DFT results

LuLaH4 (space group P4/mmm), 1 + 1 superlattice by optPBE-vdW -> (ρλ)_c 17.84 10⁻¹⁶ Ω m²
Mo2GeSi3 (space group P4mm) by r²SCAN -> (ρλ)_c 53.65 10⁻¹⁶ Ω m²
Au3Pd (space group I4/mmm) by r²SCAN -> (ρλ)_c 10.57 10⁻¹⁶ Ω m², energy relative to the Pmm2 phase -37.04 meV atom⁻¹
TaCuNi (space group P63/mmc) by GGA-PBEsol -> (ρλ)_c 5.858 10⁻¹⁶ Ω m²
SnAl4Pt (space group P4/mmm), on the lattice of PtAl4Ge by r²SCAN -> (ρλ)_c 26.48 10⁻¹⁶ Ω m²
InZn2Rh3 (space group P4/mmm) by r²SCAN -> (ρλ)_c 13.48 10⁻¹⁶ Ω m²
WTiTa2C2 (space group P3m1) by r²SCAN -> (ρλ)_c 49.85 10⁻¹⁶ Ω m²
InCu3Au2 (space group P-6m2) by r²SCAN -> (ρλ)_c 11.66 10⁻¹⁶ Ω m²
ZnZrSi (space group P-6m2) by r²SCAN -> (ρλ)_c 42.23 10⁻¹⁶ Ω m²
titanium carbide (space group P6/mmm), on the lattice of TiO by r²SCAN -> (ρλ)_c 5.026 10⁻¹⁶ Ω m²
In2Si (space group I4/mcm), on the lattice of In2Al by r²SCAN -> (ρλ)_c 7.414 10⁻¹⁶ Ω m²
Rh3HfTi2 (space group P4/mmm), on the lattice of Ti2NbRh3 by r²SCAN -> (ρλ)_c 17.80 10⁻¹⁶ Ω m²
Sn2Te (space group P6_3/mmc), on the lattice of Pt2Te by GGA-PBEsol -> (ρλ)_c 5.919 10⁻¹⁶ Ω m²
CdZnPt2Sr (space group I-4m2), on the lattice of SrPt2ZnIn by r²SCAN -> (ρλ)_c 12.16 10⁻¹⁶ Ω m²
Ni2Pd2GeSi (space group P4mm) by r²SCAN -> (ρλ)_c 30.03 10⁻¹⁶ Ω m²
palladium silicide (space group R-3m) by r²SCAN -> (ρλ)_c 14.12 10⁻¹⁶ Ω m², energy relative to the P-62m phase 87.31 meV atom⁻¹
Hf2ZnGa3 (space group R-3m) by r²SCAN -> (ρλ)_c 24.30 10⁻¹⁶ Ω m²
Ta4ON (space group I-4m2), on the lattice of Ta4CN by GGA-PBEsol -> (ρλ)_c 13.00 10⁻¹⁶ Ω m²
AlB2-type tantalum diboride by r²SCAN -> (ρλ)_c 5.540 10⁻¹⁶ Ω m²
LaCu2GaGe (space group I4mm) by r²SCAN -> (ρλ)_c 11.28 10⁻¹⁶ Ω m²
ZrMo (space group P4/nmm) by r²SCAN -> (ρλ)_c 13.61 10⁻¹⁶ Ω m²
MgTiCu2Ga2 (space group P-3m1), on the lattice of MgScCu2Ga2 by r²SCAN -> (ρλ)_c 14.84 10⁻¹⁶ Ω m²
KNi2Se2 (space group I4/mmm), at 4 GPa by GGA-PBEsol -> (ρλ)_c 26.71 10⁻¹⁶ Ω m²
NiHfP (space group P6_3/mmc) by GGA-PBEsol -> (ρλ)_c 10.22 10⁻¹⁶ Ω m²
GaZn2La3 (space group P4/mmm) by r²SCAN -> (ρλ)_c 13.40 10⁻¹⁶ Ω m²
Sn2Ru (space group I4/mcm) by GGA-PBEsol -> (ρλ)_c 13.19 10⁻¹⁶ Ω m²
AlGeS2 (space group R-3m), on the lattice of AlSnS2 by GGA-PBEsol -> (ρλ)_c 34.56 10⁻¹⁶ Ω m²
SnLaO (space group P4/nmm) by GGA-PBEsol -> (ρλ)_c 149.8 10⁻¹⁶ Ω m²
GaZrSe (space group P4/nmm) by r²SCAN -> (ρλ)_c 51.19 10⁻¹⁶ Ω m²
Cd2Au2La (space group I4/mmm) by r²SCAN -> (ρλ)_c 14.06 10⁻¹⁶ Ω m²
Al4Ag (space group R-3m) by BEEF-vdW -> (ρλ)_c 8.462 10⁻¹⁶ Ω m²
TaHf2CN2 (space group I4/mmm) by GGA-PBEsol -> (ρλ)_c 21.86 10⁻¹⁶ Ω m²